{"formula": "Au adatom on freestanding monolayer 1T-PtSe2", "xc": "HSE06", "remark": "a hybrid suits the metal reservoir poorly; not checked against measurements", "formation energy when neutral (from fcc Au) [eV]": 2.00}
{"formula": "Re on Mo's site in free-standing monolayer MoSSe (Janus 2H)", "xc": "HSE06", "remark": "a hybrid suits the metal reservoir poorly; not checked against measurements", "formation energy when neutral (from hcp Re and bcc Mo) [eV]": 1.82}
{"formula": "Ta-for-Mo substitution in a freestanding 2H-phase MoSe2 monolayer", "xc": "HSE06", "remark": "a lower bound, as the guest's own compounds aren't counted; not checked against measurements", "formation energy when neutral (Mo-rich, with Ta from bcc Ta) [eV]": -0.33, "formation energy when neutral (Se-rich, with Ta from bcc Ta) [eV]": -2.64}
{"formula": "Ru on Mo's site beside a vacancy of S in free-standing monolayer 2H-MoS2", "xc": "rev-vdW-DF2", "remark": "a lower bound, as the guest's own compounds aren't counted; not checked against measurements", "formation energy when neutral (Mo-rich, with Ru from hcp Ru) [eV]": 2.89, "formation energy when neutral (S-rich, with Ru from hcp Ru) [eV]": 1.55}
{"formula": "Cr-for-Zr substitution in a freestanding 1T-phase ZrSe2 monolayer", "xc": "r2SCAN+rVV10", "remark": "depends on the cell's size; a lower bound, as the guest's own compounds aren't counted; not checked against measurements", "formation energy when neutral (Zr-rich, with Cr from bcc Cr) [eV]": 3.12, "formation energy when neutral (Se-rich, with Cr from bcc Cr) [eV]": -1.37}
{"formula": "B-for-S substitution in a freestanding 1T-phase SnS2 monolayer", "xc": "HSE06", "remark": "the same atoms are lower as another defect; not checked against measurements", "formation energy when neutral (from α-B and α-S) [eV]": 4.86}
{"formula": "vanadium on Hf's site in free-standing monolayer 1T-HfSe2", "xc": "r2SCAN+rVV10", "remark": "depends on the cell's size; not checked against measurements", "formation energy when neutral (from bcc V and hcp Hf) [eV]": 2.59}
{"formula": "Re-for-W substitution in a freestanding 2H-phase WSe2 monolayer", "xc": "r2SCAN+rVV10", "remark": "not checked against measurements", "formation energy when neutral (from hcp Re and bcc W) [eV]": 1.55}
{"formula": "S_N defect in a freestanding h-BN monolayer", "xc": "HSE06", "remark": "depends on the cell's size; a lower bound, as the guest's own compounds aren't counted; not checked against measurements", "formation energy when neutral (B-rich, with S from α-S) [eV]": 2.26, "formation energy when neutral (N-rich, with S from α-S) [eV]": 4.93}
{"formula": "Ag-for-S substitution in a freestanding 2H-phase WS2 monolayer", "xc": "HSE06", "remark": "not checked against measurements", "formation energy when neutral (from fcc Ag and α-S) [eV]": 3.69}
{"formula": "Se-site Ga in free-standing GaSe single layer", "xc": "r2SCAN+rVV10", "remark": "not checked against measurements", "formation energy when neutral (from solid Ga and solid Se) [eV]": 3.38, "formation energy when neutral (Ga-rich) [eV]": 2.12, "formation energy when neutral (Se-rich) [eV]": 4.64}
{"formula": "Cr on Mo's site in free-standing monolayer MoSi2N4", "xc": "r2SCAN+rVV10", "remark": "not checked against measurements", "formation energy when neutral (from bcc Cr and bcc Mo) [eV]": 1.06}
{"formula": "S-site O in free-standing GaS single layer", "xc": "HSE06", "remark": "a lower bound, as the guest's own compounds aren't counted; not checked against measurements", "formation energy when neutral (Ga-rich, with O from O2 gas) [eV]": -2.68, "formation energy when neutral (S-rich, with O from O2 gas) [eV]": -1.14}
{"formula": "Sb adatom defect in free-standing monolayer phosphorene", "xc": "r2SCAN+rVV10", "remark": "not checked against measurements", "formation energy when neutral (from solid Sb) [eV]": 1.86}
{"formula": "Te-site substitutional CH in a single layer of GaTe in vacuum", "xc": "HSE06", "remark": "a lower bound, as the guest's own compounds aren't counted; not checked against measurements", "formation energy when neutral (Ga-rich, with C from graphite and H from H2 gas) [eV]": 1.83, "formation energy when neutral (Te-rich, with C from graphite and H from H2 gas) [eV]": 2.76}
{"formula": "a vacancy of W in free-standing monolayer 2H-WTe2", "xc": "r2SCAN+rVV10", "remark": "not checked against measurements", "formation energy when neutral (from bcc W) [eV]": 3.26}